[r2SCAN+U] MnNi24Zn5O30 (C2/m): ΔEf = -1.31 eV/atom
[DFT-HSE06] Be4B6O13 (P3): total magnetic moment per atom = 0.00 μB/atom